Calculated properties

RPBE run on lone Ir adatom on 3% biaxially compressed Mo(110) (remark: not checked against measurements) finished: activation energy for adatom hopping along the easiest direction = 0.766 eV
r2SCAN+rVV10 run on single C adatom on the W(110) surface (remark: this method missed its lab check on barriers) finished: activation energy for adatom hopping along the easiest direction = 1.121 eV
GGA-PBEsol run on single Mo adatom on the Rh(110) surface (remark: the same calculation in r2SCAN+rVV10 missed its lab check on barriers; the adatom is metastable, as it's lower once it enters or rearranges the surface) finished: activation energy for adatom hopping along the easiest direction = 0.403 eV, activation energy for surface diffusion by hopping, second-lowest-barrier direction = 2.000 eV, energy barrier for the exchange mechanism with a surface atom = 0.446 eV
GGA-PBEsol run on single Al adatom on the Ru(0001) surface (remark: the same calculation in r2SCAN+rVV10 missed its lab check on barriers) finished: activation energy for adatom hopping along the easiest direction = 0.180 eV
r2SCAN+rVV10 run on a single H adatom on Co(0001) (remark: this method missed its lab check on barriers) finished: activation energy for adatom hopping along the easiest direction = 0.178 eV
GGA-PBEsol run on single Rh adatom on the Ta(100) surface (remark: the same calculation in r2SCAN+rVV10 missed its lab check on barriers) finished: activation energy for adatom hopping along the easiest direction = 1.861 eV, energy barrier for the exchange mechanism with a surface atom = 2.109 eV
GGA-PBEsol run on single Mo adatom on the Cu(100) surface whose outermost layer is one-quarter Pt (remark: not checked against measurements; functionals disagree on its spin; the added element's arrangement is assumed) finished: activation energy for adatom hopping along the easiest direction = 0.707 eV, energy barrier for the exchange mechanism with a surface atom = 0.467 eV
rev-vdW-DF2 run on isolated Zr adatom on graphene (remark: the same calculation in r2SCAN+rVV10 missed its lab check on barriers) finished: activation energy for adatom hopping along the easiest direction = 0.588 eV